DFT results

Formula  Symmetry  System  Functional  Remark  Result
4H-SiC  -  Ir in an interstitial position (Ir_i), 4H polytype, charge +2, spin 1/2, about Cs symmetry, nucleus: C with 4 Si at 1.86 to 2.04 Å and 1 Ir at 2.22 Å, 2.22 Å from the atom with the most spin  DD-PBE0 on HSE06 geometries  this charge is never the stable one; sensitive to the k-mesh  ¹³C Fermi contact term a 30.2 MHz; dipolar part of the ¹³C hyperfine interaction, (A∥ − A_iso)/2 5.75 MHz; Voronoi atomic spin population ρ 0.062 electrons
C  Fd-3m  Al at a substitutional site adjacent to O at a substitutional site (Al_C–O_C), charge -2, spin 1/2, about C1 symmetry, nucleus: C with 4 C at 1.53 to 1.55 Å, 2.31 Å from the atom with the most spin  PBEsol on HSE06 geometries  -  ¹³C Fermi contact term a 51.4 MHz; dipolar part of the ¹³C hyperfine interaction, (A∥ − A_iso)/2 4.20 MHz; Voronoi atomic spin population ρ 0.042 electrons
h-BN  P63/mmc  C on N's site next to O on N's site, at the measured lattice, charge +1, spin 1/2, about Cs symmetry, nucleus: C with 3 B at 1.49 to 1.52 Å, part of the defect and with the most spin  hybrid DFT (HSE06)  -  ¹³C Fermi contact term a 29.4 MHz; dipolar part of the ¹³C hyperfine interaction, (A∥ − A_iso)/2 54.0 MHz; Voronoi atomic spin population ρ 0.598 electrons; integrated s spin density inside the atomic PAW sphere 0.014 electrons; atomic p spin population ρp (PAW sphere) 0.299 electrons